{"compound": "AlCu2Pt4Ru", "space_group": "P4/mmm, No. 123", "system": "neutral Al-on-Cu antisite defect (next to 8 Pt and 4 Ru), 32-atom cell", "method": "DFT (r2SCAN)", "DOS within ~0.4 eV of E_F [states/eV per atom]": 0.827}
{"compound": "Se3TaTeW", "space_group": "Imm2, No. 44", "method": "r²SCAN+rVV10", "DOS within ~0.4 eV of E_F [states/eV per atom]": 0.427}
{"compound": "Ta2Ti3C5", "space_group": "R-3m", "method": "r²SCAN-L", "DOS within ~0.4 eV of E_F [states/eV per atom]": 0.267}
{"compound": "MoNbW4", "space_group": "C2/m, No. 12", "system": "Zr incorporated on the W sublattice (next to 2 Mo, 1 Nb and 5 W), 1 in 24", "method": "DFT (r2SCAN)", "remark": "doubtful", "DOS within ~0.4 eV of E_F [states/eV per atom]": 0.439}
{"compound": "Au4Cu3Zn", "space_group": "C2/m", "system": "Cd substituting for Cu (next to 8 Au and 4 Zn), 1 in 12", "method": "DFT (r2SCAN)", "DOS within ~0.4 eV of E_F [states/eV per atom]": 0.297}
{"compound": "C49 titanium disilicide", "space_group": "Cmcm, No. 63", "method": "hybrid DFT (HSE06)", "DOS within ~0.4 eV of E_F [states/eV per atom]": 0.210}
{"compound": "Pt3TeSSe4", "space_group": "P3", "system": "neutral Pt-on-Se antisite (site 2 of 2), 27-atom cell", "method": "DFT (LDA)", "DOS within ~0.4 eV of E_F [states/eV per atom]": 0.270}
{"compound": "Ga3Mg3Pd2Rh", "space_group": "P-62m, No. 189", "method": "MS0", "DOS within ~0.4 eV of E_F [states/eV per atom]": 0.378}
{"compound": "SrTcO3", "space_group": "Imma", "system": "neutral Sr vacancy, 30-atom cell", "method": "DFT (PBEsol)", "DOS within ~0.4 eV of E_F [states/eV per atom]": 0.591}
{"compound": "Ta2GaC MAX phase", "space_group": "P63/mmc", "system": "As substituting for Ga, 1 in 8", "method": "DFT (r2SCAN)", "DOS within ~0.4 eV of E_F [states/eV per atom]": 0.372}
{"compound": "Au7Mn", "space_group": "I4/mmm, No. 139", "system": "neutral Mn-on-Au antisite defect (site 2 of 3), 32-atom cell", "method": "hybrid DFT (HSE06)", "DOS within ~0.4 eV of E_F [states/eV per atom]": 0.255, "electron spin polarization in an energy window around E_F [%]": 2.36, "net magnetic moment of the simulation cell (spin only) [μB]": 4.439, "highest spin moment of any atom [μB]": 4.628}
{"compound": "MoS2TaTe2", "system": "Nb incorporated on the Ta sublattice in a sheet, 1 in 6", "method": "DFT (r2SCAN)", "DOS within ~0.4 eV of E_F [states/eV per atom]": 0.585}
{"compound": "Ca3In4Mg7", "space_group": "P-1, No. 2", "method": "r²SCAN+D3(BJ)+SOC", "DOS within ~0.4 eV of E_F [states/eV per atom]": 0.436}
{"compound": "C3Hf2Ti", "space_group": "P-3m1, No. 164", "method": "MS-PBEl", "DOS within ~0.4 eV of E_F [states/eV per atom]": 0.146}
{"compound": "Co3GeSi2", "space_group": "P-3m1, No. 164", "method": "DFT (LDA)", "DOS within ~0.4 eV of E_F [states/eV per atom]": 0.801, "electron spin polarization in an energy window around E_F [%]": -21.79, "highest spin moment of any atom [μB]": 0.431}
{"compound": "Ca2CoGe4Ru3", "space_group": "P-4m2, No. 115", "system": "Fe incorporated on the Ru sublattice (site 1 of 3), 1 in 9", "method": "hybrid DFT (HSE06)", "DOS within ~0.4 eV of E_F [states/eV per atom]": 0.349}